Calculated properties

Within HSE06+D3(BJ), SnPt2Se6 in P-3m1 (pressurized to 8 GPa) is found to have a cell volume per atom of 19 Å^3/atom.
Within r²SCAN+SOC, Ag2BiAsO6 in C2 (-1.2% [100] uniaxial strain) is found to have a cell volume per atom of 14 Å^3/atom.
tin monoxide in Pmn21 (ε_biax = +2% in the (001) plane) was studied in DD-r²SCANH, where its calculated Eg^dir equals 3.478 eV. Experimentally, unstrained SnO (P4/nmm) has a smallest direct gap of 2.27 eV.
Within r²SCAN+SOC, ordered Ba0.5Ca0.5 in P63/mmc (keeping the BaSr lattice) is found to have a density of states N(E) averaged over approximately EF ± 0.2 eV of 1.463 states/eV per atom and an average band velocity magnitude at EF of 2.555 10⁵ m/s.
SnGe in C2/m (at 6 GPa) was studied in HSEsol, where its calculated band-gap energy equals 0.5 eV.
Within DFT-HSE06, SrLaAgSn in F-43m is found to have a density of states N(E) averaged over approximately EF ± 0.2 eV of 0.420 states/eV per atom, an average band velocity magnitude at EF of 4.196 10⁵ m/s, a modulus of rigidity (Hill average) of 24.69 GPa, an E_VRH of 62.45 GPa, an elastic tensor component C11 of 72.55 GPa and an elastic tensor component C12 of 30.08 GPa.
Within DFT-r2SCAN, aluminum nitride in F-43m (ε_biax = -1.5% in the (001) plane) is found to have a frequency of the lowest Γ-point optical mode (negative values denote imaginary frequencies) of 676.6 cm^-1, a directionally averaged lattice thermal conductivity κL at 300 K of 341.5 W m-1 K-1, an in-plane (⊥ c) lattice thermal conductivity at 300 K of 336.0 W m-1 K-1, a c-axis lattice thermal conductivity at 300 K of 352.6 W m-1 K-1 and an isotopically pure lattice thermal conductivity κ_pure at 300 K, averaged over x, y and z of 342.2 W m-1 K-1. Experimentally, unstrained AlN (2H, P63mc) has a thermal conductivity of 2.85 W/(cm K). Experimentally, unstrained AlN (P63mc) has a thermal conductivity of 260 W/(m K) (ceramic, >99.8% purity). Experimentally, unstrained AlN (hexagonal, P63mc) has a thermal conductivity of 285 W/(m K).
IrCo7 in Fm-3m was studied in PET-OMat-S (machine-learned potential), where its formation energy per atom equals 0.0 eV/atom.